Formula, Case, Functional, Remark, Reactive adsorption energy from the gas (negative if exothermic) [eV]
HO2 adsorption complex on clean Cu(111), "coverage 1.14 per nm², reacted: split into OH (on Cu) and O (on Cu), 1 O-O bond opened", r2SCAN+rVV10, this method missed its lab check; other products may be lower, -4.71
trimethylchlorosilane (TMCS) adsorbed on clean Ta(110), "coverage 0.81 per nm², reacted: split into SiC3H9 (on Ta) and Cl (on Ta), 1 Si-Cl bond opened", r2SCAN+rVV10, this method missed its lab check; other products may be lower, -3.05
HI adsorbed on bare W(110), "coverage 0.88 per nm², reacted: split into I (on W) and H (on W), 1 I-H bond opened", vdW-DF2, the same calculation in r2SCAN+rVV10 missed its lab check; other products may be lower, -2.53
"MoO2Cl2 adsorbed on Ge(100)-(2×1), with one H on each dimer atom", "coverage 0.78 per nm², reacted: its Mo on 1 Ge, 1 of its O on 1 Ge, inserted into a surface bond, and in the surface 1 Ge-Ge bond opened", ωB97M-V//r2SCAN+rVV10, not checked against measurements; other products may be lower, -0.59